First-principles data

Compound	Case	Theory	Internuclear distance of the scissile Ge–N bond to the leaving group [Å]	Magnitude of the imaginary wavenumber [cm^-1]
fourth transition state in the aqueous cleavage of the Ge-N bond of GeF3-NH2 (a cluster model of the oxidised surface of a nitride of Ge) by OH⁻	3 further explicit waters, etchant at 1 mol/L, associative path; at this point: Ge-N breaks	B3LYP-D4/C-PCM	2.911	163